- GeSe$_3$Si (space group C2/m): r2SCAN+rVV10 and r2SCAN mean polar LO phonon energy 30 meV
- zinc orthosilicate-I: r²SCAN mean polar LO phonon energy 63 meV
- 3R-molybdenum(IV) telluride (space group R3m): r2SCAN+rVV10 and r2SCAN mean polar LO phonon energy 31 meV
- BaCuSeTe$_2$Y (space group Cmcm): r2SCAN+rVV10 and r2SCAN mean polar LO phonon energy 21 meV
- BaS$_2$ (barium disulfide) (space group Immm): r2SCAN+rVV10 and r2SCAN mean polar LO phonon energy 24 meV
- Cu$_3$Sb$_4$Tb$_3$ (space group I$\bar{4}$3d): r²SCAN mean polar LO phonon energy 15 meV
- As$_3$In$_5$S$_3$ (space group Pmm2): r2SCAN+rVV10 and r2SCAN mean polar LO phonon energy 22 meV
- PtRb$_2$S$_2$ (space group Immm): r2SCAN+rVV10 and r2SCAN mean polar LO phonon energy 19 meV
- orthorhombic magnesium silicon nitride (space group Pna2$_1$): r²SCAN mean polar LO phonon energy 104 meV
- Ba$_3$S$_2$Te (space group P$\bar{3}$m1): r2SCAN+rVV10 and r2SCAN mean polar LO phonon energy 27 meV
- olivine-type calcium thiosilicate: r²SCAN mean polar LO phonon energy 41 meV
- BiO$_3$Sr (space group C2/m): r²SCAN mean polar LO phonon energy 38 meV